First-principles data

Within r²SCAN, orthorhombic ordered PbZr0.2Ti0.8O3 (Cmm2, no. 35) is found to have a compression modulus of 84 GPa. Within GGA-PBEsol, orthorhombic sodium metasilicate (Cmc2_1, no. 36) is found to have a compression modulus of 64 GPa.